Simulation summary

According to r2SCAN meta-GGA, Ti8MnGe2 in Immm (remark: metallic, and in good metals electrons carry most of the heat) has a B/G ratio of 1.91, a longitudinal sound velocity v$_L$ of 6.14 km s⁻¹, a transverse speed of sound of 3.41 km s⁻¹, an average sound velocity of 3.80 km s⁻¹, a Debye temperature T$_D$ of 449 K and a κ$_{min}$ of 1.1 W/mK.